Simulation summary

When Cl replacing Mo at the (112)[1-10] STGB in C11b MoSi2 (replacing Mo at the most compressed boundary site, coverage of one solute atom per 0.82 nm²) is calculated with r2SCAN (remark: not checked against measurements; the solute relaxes over 1 Å off that site), the energy of the segregated solute minus that of the solute on a substitutional site in bulk MoSi2 is -1.74 eV.
When Al occupying Si sites at the coincidence-lattice interface of tetragonal MoSi2(110) against Ti-terminated TiN(111) (substituting at the Si site of greatest compression, areal density one solute per 0.71 nm², 4:9 cell matching, rotation angle 0.1°, TiN in-plane strains of 0.9% and 0.6%) is calculated with r2SCAN (remark: not checked against measurements; an idealized interface, with no sites tried inside the TiN), the energy of the segregated solute minus that of the solute on a substitutional site in bulk MoSi2 is 0.32 eV.